Computed values

1. CaMgSn2Se4 (P2/m): r2SCAN+rVV10 shifted to the HSE06 gap refractive index n (λ → ∞) 3.19, high-frequency dielectric constant 10.2, RI at 589 nm 3.70, optical birefringence (λ → ∞) 0.084, birefringence value (Δn) at λ = 589 nm 0.136, photon energy at which the direct absorption coefficient reaches 1 μm⁻¹ 1.68 eV
2. CsMnS2 (C2/m): r2SCAN+rVV10 energy above the hull (EAH) 41 meV/atom, cohesive energy Ec 3.78 eV atom⁻¹, D_calc 3.57 g/cm³
3. Ba2SnOF6 (Cc): DFT-r2SCAN m* of holes at 6° from the c-axis 4.0 m₀, hole effective mass at 6° from the normal to the bc plane 12 m₀, hole effective mass along the b axis 14 m₀
4. Sc3Zn2Sn (Cmmm): DFT-r2SCAN PDOS(EF) of scandium 3d orbitals per eV per atom of Sc 0.93, PDOS(EF) of zinc 3d orbitals per eV per atom of Zn 0.013, PDOS(EF) of tin 5s orbitals per eV per atom of Sn 0.015, PDOS(EF) of tin 5p orbitals per eV per atom of Sn 0.11
5. mercury antimonide (HgSb2) (Cmcm, #63): r2SCAN+rVV10 mean atoms-in-molecules (AIM) charge on Hg -0.12 e, mean atoms-in-molecules (AIM) charge on Sb 0.06 e
6. C11H5N3O4 (P-1): r2SCAN+rVV10 2p orbital population per N atom (occupied states) 2.9, band center ε_2p − E_VBM of occupied N states -4.25 eV
7. intermetallic NiPd6Ga (Cmmm, #65): DFT-r2SCAN logarithmic volume derivative of the magnetic moment 0.79, incompressibility K 167 GPa
8. intermetallic HfTiPdAu (P4mm, #99): DFT-r2SCAN unscreened free-electron (Drude) plasma energy 3.87 eV, lowest of the three principal unscreened plasma energies 3.19 eV, position of the lowest plasmon resonance 12.33 eV, localized surface plasmon resonance quality factor −ε1/ε2 at 633 nm 0.04, solar absorptivity of the opaque material 44 %, visible transmittance T_vis at a film thickness of 10 nm 26 %
9. intermetallic Sc4Cu3Ga (R-3m, #166): DFT-r2SCAN mean atoms-in-molecules (AIM) charge on Sc 1.49 e, mean atoms-in-molecules (AIM) charge on Cu -1.47 e, mean atoms-in-molecules (AIM) charge on Ga -1.55 e
10. La3Y2TaN6 (C2/m): DFT-r2SCAN Bader volume averaged over La sites 19.4 Å³, Bader volume averaged over Y sites 13.2 Å³, Bader volume averaged over Ta sites 11.0 Å³, Bader volume averaged over N sites 14.6 Å³
11. magnesium zinc telluride (MgZnTe2) (Pmc21, #26): r2SCAN+rVV10 mean atoms-in-molecules (AIM) charge on Mg 1.60 e, mean atoms-in-molecules (AIM) charge on Zn 0.63 e, mean atoms-in-molecules (AIM) charge on Te -1.11 e
12. Na2Mn2O3 (P43212): r2SCAN+U shear elastic modulus 26.2 GPa, E 70.2 GPa, Poisson's ratio 0.34, D_calc 3.59 g/cm³, incompressibility K 72.8 GPa, universal elastic anisotropy index 0.41